First-principles data

BaCr3(P2O7)2 in P21/c, temperature: 600 | Boltzmann equation in r²SCAN+U | mean fractional linewidth ⟨Γ/ω⟩ at T = 600 K from the r2SCAN+U phonon Boltzmann equation: 6.14 % | off-diagonal share of the phonon thermal conductivity at 600 K in an r2SCAN+U BTE calculation: 60.34 %
monoclinic CaCr3(P2O7)2 in P2_1/c | Boltzmann equation in r²SCAN+U | mean fractional linewidth ⟨Γ/ω⟩ at T = 600 K from the r2SCAN+U phonon Boltzmann equation: 17.44 %
triclinic CuNiV4O12 in P-1, temperature: 600 | Boltzmann equation in r²SCAN+U | mean fractional linewidth ⟨Γ/ω⟩ at T = 600 K from the r2SCAN+U phonon Boltzmann equation: 7.73 % | off-diagonal share of the phonon thermal conductivity at 600 K in an r2SCAN+U BTE calculation: 33.14 %
rhombohedral Ni2Ge3O8 in R-3m, temperature: 600 | Boltzmann equation in r²SCAN+U | mean fractional linewidth ⟨Γ/ω⟩ at T = 600 K from the r2SCAN+U phonon Boltzmann equation: 3.59 % | off-diagonal share of the phonon thermal conductivity at 600 K in an r2SCAN+U BTE calculation: 9.61 %